Q: What does HSE06 hybrid DFT give for Nb4AsP3 (C2)?
A: The ΔEf is -1.10 eV/atom.

Q: What does AM05 give for Ga₃Mg₆Si₂Ge (C2) (remark: doubtful: it includes the strain energy of another functional's geometry)?
A: The ΔEf is -0.12 eV/atom.

Task: estimate the GGA-PBEsol result for rubidium hexachlorotitanate (Rb₂TiCl₆) (P-3m1).
Answer: ΔEf -1.88 eV/atom
In experiments on Rb2TiCl6 (Fm-3m), the formation enthalpy is -1767 kJ/mol.

Task: estimate the WC result for CdHgSeTe (R3m).
Answer: ΔEf -0.32 eV/atom

Q: What does DFT-LDA give for Pt₃Ti (I4/mmm)?
A: The ΔEf is -0.84 eV/atom.

Task: estimate the PET-OMat-S (machine-learned potential) result for SrMgPdGe2 (I-4m2).
Answer: ΔEf -0.60 eV/atom

Q: What does r²SCAN+D3(BJ) give for Ga₆InSb₅As₂ (R3m) (remark: doubtful: it includes the strain energy of another functional's geometry)?
A: The ΔEf is -0.25 eV/atom.

Task: estimate the HSE06 hybrid DFT result for Pt₂YMg (P4/mmm).
Answer: ΔEf -1.13 eV/atom

Q: What does GGA-PBEsol give for Bi₂Na (Fd-3m) (remark: doubtful)?
A: The ΔEf is -0.14 eV/atom.

Q: What does rVV10 give for Ti₄C₃ (C2/m) (remark: doubtful: it includes the strain energy of another functional's geometry)?
A: The ΔEf is -0.72 eV/atom.

Task: estimate the r2SCAN meta-GGA result for YK₃I₆ (R-3).
Answer: ΔEf -1.82 eV/atom

Task: estimate the GGA-PBEsol result for Ga5AlAs4Bi2 (P3m1).
Answer: ΔEf -0.13 eV/atom

Task: estimate the GGA-PBEsol result for Sn₂CdPtBa (Imm2).
Answer: ΔEf -0.62 eV/atom

Q: What does GGA-PBEsol give for PbCuGeAs₃ (P1)?
A: The ΔEf is 0.07 eV/atom.

Task: estimate the GGA-PBEsol result for ScInZr4N6 (C2/m).
Answer: ΔEf -1.56 eV/atom

Q: What does GGA-PBEsol give for Al₂NbTi (P4/mmm)?
A: The ΔEf is -0.38 eV/atom.

Q: What does r2SCAN meta-GGA give for Ga₃AsP₂ (Cmc2₁)?
A: The ΔEf is -0.49 eV/atom.

Task: estimate the DFT-LDA result for Y₃SbSe₂ (Immm).
Answer: ΔEf -1.74 eV/atom

Task: estimate the rVV10 result for HfSn₂S₃Se₃ (P3m1).
Answer: ΔEf -0.75 eV/atom

Q: What does DFT-LDA give for Ca2O2BrCl2 (C2/m)?
A: The ΔEf is -2.12 eV/atom.

Q: What does PET-OMat-S (machine-learned potential) give for HgCd₆Te₇ (R3m)?
A: The ΔEf is -0.42 eV/atom.

Q: What does PET-OMat-S (machine-learned potential) give for AuTeH (P-1) (remark: doubtful: it includes the strain energy of another functional's geometry)?
A: The ΔEf is -0.07 eV/atom.

Task: estimate the GGA-PBEsol result for Al₂GaAs₃ (C222).
Answer: ΔEf -0.39 eV/atom

Q: What does PET-OMat-S (machine-learned potential) give for ordered ZnSe₀.₅S₀.₂₅Te₀.₂₅ (Pm)?
A: The ΔEf is -0.64 eV/atom.